First-principles data

1. K3(HF)2(HSO4)(SO4) (C2): r2SCAN Fröhlich α (electrons) 4.98, polaronic binding energy of a conduction electron 212 meV, polaronic electron mass 2.1 m_0, effective longitudinal optical phonon frequency 40 meV